First-principles data

w-BN [P6<sub>3</sub>mc, #186], -3% uniaxial strain along [11-20]
functional: PET-OMat-S (machine-learned potential)
strain-induced change in total energy: 15.43 meV atom⁻¹
uniaxial normal stress (compression negative): -28.50 GPa